{"compound": "Al4CO4", "space_group": "Cmc21", "system": "neutral C vacancy, C-rich", "method": "r2SCAN", "ΔE_f [eV]": 4.6}